Calculated properties

| Compound | Space group | System | Functional | Remark | Result |
|---|---|---|---|---|---|
| dissociation of adsorbed SiH2Cl2 into adsorbed SiH2Cl and Cl on the Br-covered, Si-terminated TaSi2(10-12) surface (7.9 Br nm⁻²) | - | 1.53 nm² of surface per periodic cell | harmonic transition-state theory on optB88-vdW//rev-vdW-DF2 | the same calculation in rev-vdW-DF2 missed its lab check on clean surfaces' barriers; the surface itself rearranges; an adsorbed state may be short-lived; it may split as it lands; the layer has a lower arrangement that the search missed; the layer rearranges into a higher form than its reference, and a lower one may exist; may include a further rebuilding of the surface; only an estimate, as no saddle converged | log₁₀ of the forward rate constant k_f (s⁻¹) at 200 °C -16.6; log₁₀ of the forward rate constant k_f (s⁻¹) at 300 °C -11.8; log₁₀ of the forward rate constant k_f (s⁻¹) at 400 °C -8.5 |
| AlAs | F-43m, No. 216 | under equibiaxial tensile strain in the (100) plane, relaxed along the normal | r2SCAN meta-GGA | - | change in volume when biaxially strained by 0.8% 0.8 %; change in volume when biaxially strained by 2% 2.0 %; change in volume when biaxially strained by 4% 3.9 %; change in volume when biaxially strained by 6% 5.5 %; change in volume when biaxially strained by 8% 6.9 %; change in volume when biaxially strained by 10% 8.1 % |
| clean Ge(100)-p(2×2) with buckled dimers | - | C atom (bonded to O, and to Ge of the surface) of intact adsorbed CO, surface concentration Γ = 0.78 nm⁻² | PBEsol ΔSCF on r2SCAN+rVV10 geometries | less sure, as electrons probably drifted into a level that the hole pulls down | C 1s core-level binding energy (CLBE, from the surface's pre-adsorption vacuum level, aligned to one measured peak) 291.40 eV |
| the reaction ZrF2* + H* → ZrF* + HF* on Al-terminated D023-ZrAl3(110) | - | - | harmonic transition-state theory on rev-vdW-DF2 | this method missed its lab check on barriers; the saddle is only one stage's, and another may be higher; DFT didn't follow the whole path | log10 of the forward rate constant in s⁻¹ at 200 °C, per site at unit coverages -10.5; log10 of the forward rate constant in s⁻¹ at 300 °C, per site at unit coverages -6.2; log10 of the forward rate constant in s⁻¹ at 400 °C, per site at unit coverages -3.2; log10 of the reverse reaction rate per site in s⁻¹ at unit coverages and 300 °C 11.0 |